According to rev-vdW-DF2//r2SCAN+rVV10, the reaction [C4H9S]* + HfCl4 → Cl* + [C4H9S]HfCl3 at a full inhibitor layer of butanethiol (bound by BuSH → C4H9S* + ½ H2; 5.7 per nm²), less one molecule per cell, on clean (0001) facet of Ru (1.57 nm² cell) (remark: not checked against measurements; the separated products may be too high) has an overall reaction energy, separated reactants to separated products of 0.85 eV.

According to rev-vdW-DF2//r2SCAN+rVV10, the reaction NH2* → NH* + H* (ligand's decomposition on a metal; following NH3 → NH2* + H) on bare Mo(110) (1.12 nm² cell) (remark: not checked against measurements) has an energy of the products relative to the reactants of -0.87 eV and a best-site reaction energy to the product, among the sites sampled of -0.93 eV.